DFT results

At the PET-MAD-S 1.6+D3(BJ) (machine-learned potential) level, Mo3S4Se4W [P1, No. 1] shows an enthalpy of formation of -0.89 eV atom⁻¹.

At the revTPSS level, CrRu6Ti [P4/mmm, No. 123] (remark: doubtful: it includes the strain energy of another functional's geometry) shows an enthalpy of formation of -0.03 eV atom⁻¹.

According to WC, Cu2MgS2 [R-3m, No. 166] (remark: doubtful: it includes the strain energy of another functional's geometry) has an enthalpy of formation of -0.63 eV atom⁻¹.

According to HSE06 hybrid DFT, Ca3OSi [Imma, No. 74] has an enthalpy of formation of -1.51 eV atom⁻¹.

At the HSE06 hybrid DFT level, AlGaTiV [Pmmm, No. 47] shows an enthalpy of formation of -0.43 eV atom⁻¹.

At the DFT (PBEsol) level, GeNb4Sn3Zr4 [Amm2, No. 38] shows an enthalpy of formation of -0.51 eV atom⁻¹.

At the PET-OMat-S (machine-learned potential) level, Hf2LaNi [P4/mmm, No. 123] shows an enthalpy of formation of -0.04 eV atom⁻¹.

At the HSE06 hybrid DFT level, Ru3Ti4W [P4/mmm, No. 123] (remark: doubtful: it includes the strain energy of another functional's geometry) shows an enthalpy of formation of -0.73 eV atom⁻¹.

At the DFT (PBEsol) level, C2N2Nb3Ti [Pmm2, No. 25] shows an enthalpy of formation of -1.05 eV atom⁻¹.

At the SOGGA level, diiron phosphide [I4/mcm, No. 140] shows an enthalpy of formation of -0.44 eV atom⁻¹. Measurements on Fe2P (P-62m) find a formation enthalpy of -0.556 eV/atom (298 K).

At the AM05 level, Al4PdY2Zn [Amm2, No. 38] (remark: doubtful: it includes the strain energy of another functional's geometry) shows an enthalpy of formation of -0.60 eV atom⁻¹.

According to SCAN, HfZrIr4Ga2 [Cmmm] (remark: doubtful: it includes the strain energy of another functional's geometry) has an enthalpy of formation of -0.88 eV atom⁻¹.